optB88-vdW//rev-vdW-DF2 gives the reaction Al(CH3)Cl* → Al(CH3)* + Cl* on Al/Co-terminated CoAl(110) (remark: the same calculation in rev-vdW-DF2 missed its lab check) an E_a from the adsorbed reactant of 0.12 eV.
optB88-vdW//rev-vdW-DF2 gives surface decomposition of Mo(C₆H₆)* to Mo* + C₆H₆* over Mo(321) (remark: the same calculation in rev-vdW-DF2 missed its lab check; the barrier may be far too high, as the path may not begin at the reactant's lowest pose; DFT didn't follow the whole path) an E_a from the adsorbed reactant of 1.01 eV.
RPBE//rev-vdW-DF2 gives Ir(CH₃C(O)CC(CH₃)O)(CO)₂(a) → Ir(CO)₂(a) + CH₃C(O)CC(CH₃)O(a) on iridium (211) an E_a from the adsorbed reactant of 0.31 eV.
RPBE//rev-vdW-DF2 predicts that the loss of one Cl atom from adsorbed RhCl(CO) to the Rh(211) surface, leaving Rh(CO)* and Cl* has an E_a from the adsorbed reactant of 0.08 eV.
r²SCAN+rVV10//rev-vdW-DF2 predicts that the reaction AlF2I* → AlFI* + F* on Al/Ni-terminated NiAl(110) (remark: the same calculation in rev-vdW-DF2 missed its lab check; a bond is so stretched that an adsorbate may be little more than its pieces; the top lies below the separated reactants or products) has an E_a from the adsorbed reactant of 0.94 eV.
optB88-vdW//rev-vdW-DF2 gives dissociation of adsorbed SiHCH₃ into SiCH₃* and H* on Si-terminated TaSi₂(101̄2) (remark: the same calculation in rev-vdW-DF2 missed its lab check; the surface itself rearranges) an E_a from the adsorbed reactant of 0.21 eV.
rev-vdW-DF2 gives Ti–ligand bond breaking in Ti(CH₃CH(CH₃)OH)(NH)* to produce Ti(NH)* + CH₃CH(CH₃)OH* on the N/Ti-terminated TiN(100) slab (remark: this method missed its lab check) an E_a from the adsorbed reactant of 0.92 eV.
RPBE//rev-vdW-DF2 gives the surface reaction [Al(N(CH₃)₂)Br]_ad → [Al(N(CH₃)₂)]_ad + Br_ad on γ-TiAl(110) terminated by Al (remark: the top lies below the separated reactants or products) an E_a from the adsorbed reactant of 0.75 eV.
optB88-vdW//rev-vdW-DF2 predicts that the reaction CuCl* → Cu* + Cl* on Al-terminated θ-CuAl2(001) precovered with 2.7 Al per nm² (slab cell with a surface area of 1.46 nm²) (remark: the same calculation in rev-vdW-DF2 missed its lab check on clean surfaces' barriers; the surface itself rearranges; an adsorbed state may be short-lived; the saddle has no imaginary mode on a rigid slab) has an E_a from the adsorbed reactant of 0.04 eV.
RPBE//rev-vdW-DF2 predicts that the loss of one N atom from adsorbed CH₂N to the Ru(0001) surface, leaving CH₂* and N* has an E_a from the adsorbed reactant of 1.49 eV.
RPBE//rev-vdW-DF2 gives the loss of one H atom from adsorbed BHCl to the Cu(111) surface, leaving BCl* and H* an E_a from the adsorbed reactant of 0.35 eV.
optB88-vdW//rev-vdW-DF2 predicts that the reaction Si2Cl6* → 2 SiCl3* on Si-terminated C54-TiSi2(111) (remark: the same calculation in rev-vdW-DF2 missed its lab check; only an estimate, as no saddle converged) has an E_a from the adsorbed reactant of 0.86 eV and a transition-state level on the energy profile, with the gas-phase reactant as zero of 0.21 eV.
optB88-vdW//rev-vdW-DF2 predicts that SiF₃N(CH₃)₂* → N(CH₃)₂* + SiF₃* over the Si-terminated (011) facet of RhSi (MnP-type structure, b < a < c) (remark: the same calculation in rev-vdW-DF2 missed its lab check) has an E_a from the adsorbed reactant of 0.23 eV and a transition-state level on the energy profile, with the gas-phase reactant as zero of -0.73 eV.
optB88-vdW//rev-vdW-DF2 gives the elementary step SiH₂N(CH₃)₂* → SiHN(CH₃)₂* + H* at the Ni/Si-terminated (111) surface of NiSi (remark: the same calculation in rev-vdW-DF2 missed its lab check; the surface itself rearranges) an E_a from the adsorbed reactant of 0.77 eV.
optB88-vdW//rev-vdW-DF2 gives dissociation of adsorbed OSiO into SiO* and O* on Si-terminated Mo₃Si(110) (remark: the same calculation in rev-vdW-DF2 missed its lab check) an E_a from the adsorbed reactant of 1.03 eV.
RPBE//rev-vdW-DF2 gives the loss of one Cl atom from adsorbed BCl₃ to the Ni(111) surface, leaving BCl₂* and Cl* (remark: the reactant is unbound in this method, so this means little) an E_a from the adsorbed reactant of 0.09 eV.
optB88-vdW//rev-vdW-DF2 gives the reaction MoO(OH)* → MoO* + OH* on Mo/Si-terminated tetragonal MoSi2(110) (remark: the same calculation in rev-vdW-DF2 missed its lab check) an E_a from the adsorbed reactant of 1.71 eV.
r²SCAN+rVV10//rev-vdW-DF2 gives the reaction Ti(cyclo[CCHCHCHCH])(CH3)2(Cp)* → Ti(CH3)2(Cp)* + cyclo[CCHCHCHCH]* on Al-terminated Al3Ti(110) (remark: the same calculation in rev-vdW-DF2 missed its lab check; the barrier may be too low, as DFT didn't follow the whole path) an E_a from the adsorbed reactant of 1.03 eV.
rev-vdW-DF2 gives dissociation of adsorbed CH₂NH₂ into adsorbed CH₂NH and an adsorbed H atom on Si-terminated PtSi(011) (axes b < a < c) (remark: this method missed its lab check) an E_a from the adsorbed reactant of 0.93 eV.
r²SCAN+rVV10//rev-vdW-DF2 predicts that F–H bond scission of HF* to F* + H* over the Al/Ir termination of IrAl(110) (remark: the same calculation in rev-vdW-DF2 missed its lab check) has an E_a from the adsorbed reactant of 0.03 eV and a transition-state level on the energy profile, with the gas-phase reactant as zero of -0.28 eV.
rev-vdW-DF2 predicts that the loss of one H atom from adsorbed W(C₂H₅)Cl₄ to the W(110) surface, leaving W(C₂H₄)Cl₄* and H* (remark: this method missed its lab check) has an E_a from the adsorbed reactant of 0.90 eV.
RPBE//rev-vdW-DF2 predicts that the reaction CH3OH* → CH2OH* + H* on Al/Rh-terminated RhAl(110) has an E_a from the adsorbed reactant of 1.10 eV and a transition-state level on the energy profile, with the gas-phase reactant as zero of 0.93 eV.
rev-vdW-DF2 gives Mo(HI)(NH)I₂* → Mo(NH)I₂* + HI* on the Mo/N-terminated β-Mo₂N(001) surface (remark: this method missed its lab check; a bond is so stretched that an adsorbate may be little more than its pieces; the program warned about an electronic state; the path may not begin at the reactant's pose; only an estimate, as no saddle converged) an E_a from the adsorbed reactant of 0.16 eV.
optB88-vdW//rev-vdW-DF2 gives dissociation of adsorbed SiHCH₂CHCH₂ into adsorbed SiCH₂CHCH₂ and an adsorbed H atom on Si-terminated IrSi(011) (axes b < a < c) (remark: the same calculation in rev-vdW-DF2 missed its lab check) an E_a from the adsorbed reactant of 0.41 eV.
r²SCAN+rVV10//rev-vdW-DF2 predicts that the reaction Ta(N(CH3)2)4* → Ta(N(CH3)2)3* + N(CH3)2* on Al-terminated Al3Ta(110) (remark: the same calculation in rev-vdW-DF2 missed its lab check; the barrier may be too low, as DFT didn't follow the whole path) has an E_a from the adsorbed reactant of 0.66 eV.
r²SCAN+rVV10//rev-vdW-DF2 predicts that CNH₂* → NH₂* + C* on Al/Sc-terminated Al₃Sc(111) (remark: the same calculation in rev-vdW-DF2 missed its lab check) has an E_a from the adsorbed reactant of 1.23 eV.
optB88-vdW//rev-vdW-DF2 gives the elementary step SiH₃N(C(CH₃)(NCH(CH₃)₂))(CH(CH₃)₂)* → SiH₂N(C(CH₃)(NCH(CH₃)₂))(CH(CH₃)₂)* + H* over CoSi₂(111) with Si termination (remark: the same calculation in rev-vdW-DF2 missed its lab check) an E_a from the adsorbed reactant of 0.59 eV and a transition-state level on the energy profile, with the gas-phase reactant as zero of -0.51 eV.
r²SCAN+rVV10//rev-vdW-DF2 gives the reaction Al(acac)(CH3)* → Al(CH3)* + acac* on Al-terminated RuAl(100) (acac: acetylacetonate) (remark: the same calculation in rev-vdW-DF2 missed its lab check) an E_a from the adsorbed reactant of 2.51 eV.
r²SCAN+rVV10//rev-vdW-DF2 predicts that CH₃NH(ads) → CH₃(ads) + NH(ads) on ZrSi₂(021) (Si termination, axis order c < a < b) (remark: the same calculation in rev-vdW-DF2 missed its lab check) has an E_a from the adsorbed reactant of 2.46 eV.
r²SCAN+rVV10//rev-vdW-DF2 predicts that the reaction Co(cyclo[C(CHCH3)CHCHCHCH])(EtCp)* → Co(EtCp)* + cyclo[C(CHCH3)CHCHCHCH]* on Co(0001) (remark: the same calculation in rev-vdW-DF2 missed its lab check; its magnetic state may differ from rev-vdW-DF2's) has an E_a from the adsorbed reactant of 0.84 eV.
optB88-vdW//rev-vdW-DF2 gives the elementary step SiCl₃N(C(CH₃)(NCH₃))(CH₃)* → SiCl₃* + Me-amd* on the silicon-terminated (111) surface of NiSi₂ (Me-amd: N,N'-dimethylacetamidinate) (remark: the same calculation in rev-vdW-DF2 missed its lab check; a lower, chelated state may have been missed; only an estimate, as no saddle converged) an E_a from the adsorbed reactant of 0.98 eV.
r²SCAN+rVV10//rev-vdW-DF2 predicts that the reaction NbH2(Cp)* → NbH2* + (Cp)* on Si-terminated NbSi2(10-12) (remark: the same calculation in rev-vdW-DF2 missed its lab check; the surface itself rearranges; the path may rise further; only an estimate, as no saddle converged; further bonds break past the saddle) has an E_a from the adsorbed reactant of 3.35 eV.